Calculated properties

We ran PBEsol on Al4PAsSb2 (space group P3m1) and found that its formation enthalpy is -0.24 eV/atom. When AlGa3As4 (space group Cc) is calculated with PBE+D3(BJ) (remark: doubtful: it includes the strain energy of another functional's geometry), the formation enthalpy is -0.31 eV/atom.